compound & symmetry & functional & N(E) within ~0.4 eV of E_F [states/eV per atom] \\
\hline
CuSbSnS4 & Imma & r²SCAN & 0.220 \\